Simulation summary

Within r2SCAN+U ΔSCF, γ-C2S is found to have a Stokes shift of divalent europium of 0.56 eV.